| formula | system | method | remark | distance from the Ti atom to its nearest neighbour, Si (charge +2) [Å] |
|---|---|---|---|---|
| B20 ruthenium monosilicide | titanium in an interstitial position | DD-RSH-CAM | the guest may have taken a host atom's site | 2.43 |